Computed values

compound	theory	remark	dissociation energy at 0 K [eV]
anion fragmentation (SiCl$_3$(OCH$_2$CF$_3$)⁻ → SiCl$_3$ + OCH$_2$CF$_3$⁻, gas phase)	ωB97M-V//ωB97X-D3(BJ)	not checked against measurements	3.26